Simulation summary

With r²SCAN, we obtain for B interface diffusion at the Rh(111) ∥ α-Al2O3(0001) CSL interface (Al-terminated) (3:1 coincidence cell, rotation angle 30°, Al2O3 strained by -2.2% and -2.2%) (remark: this method missed its lab check; an idealized interface; the cell's two interfaces act on each other across the thin layer) an energy of the substitutional B above the most stable state of B there of 0.82 eV and an energy of the interstitial B above the most stable state of B there of 0.00 eV.